Simulation summary

## elementary step MoO<sub>2</sub>Cl<sub>2</sub>* → MoOCl<sub>2</sub>* + O* on CH<sub>3</sub>-covered Mo(110) with 7.1 preadsorbed CH<sub>3</sub> per nm², lateral cell area: 1.12 nm²
harmonic transition-state theory on RPBE//rev-vdW-DF2 results
remark: the saddle has no imaginary mode on a rigid slab; may be too fast, as any rise to the separated fragments isn't counted
log10(k<sub>1</sub>/s⁻¹), forward step, T = 200 °C: 12.7
log10(k<sub>1</sub>/s⁻¹), forward step, T = 300 °C: 12.7
log10(k<sub>1</sub>/s⁻¹), forward step, T = 400 °C: 12.7
log₁₀ of the reaction probability per gas-surface collision at 300 °C, without blocking by the layer: -5.6